Compound; System; Method; Remark; Total energy relative to the perovskite end members (0.875 CaTiO3 + 0.125 CaZrO3) [meV per formula unit]
Ti-site-substituted CaTiO3 in the perovskite structure (1 Zr per 8 f.u.); no external stress; LDA; not checked against measurements; 44.4